Computed values

Zr4CN3 (R-3m, #166), (0001)-plane biaxial strain: +2.4%, cell clamped out of plane; DFT (PBEsol); D(E) averaged from about 0.2 eV below to about 0.2 eV above E_F 0.314 states/eV per atom; strain-induced change in total energy 24.82 meV/atom; average in-plane stress (σ_xx + σ_yy)/2 (tensile > 0) 13.31 GPa